Compound & Symmetry & Theory & Remark & ΔE_mix vs. Cm Hf2Nb3CN4 and Cm Hf2Ta3CN4 [meV/atom] \\
\hline
Hf2TaNb2CN4 & Cm, No. 8 & SCAN & doubtful: it includes the strain energy of another functional's geometry & -13.07 \\